{"formula": "parallel bilayer of BN with its upper layer shifted 1/6 of the cell's long diagonal from Ab Ab stacking", "case": "at +2% biaxial strain, sites lettered from the bottom, anions in capitals, Ab Bc is at 1/3", "xc": "r²SCAN+rVV10", "remark": "not checked against measurements", "energy relative to Ab Bc stacking [meV per unit cell]": 16.82, "d_int (distance between the layers' facing atomic planes) [Å]": 3.451, "potential step (top vacuum minus bottom vacuum) [mV]": 29.5}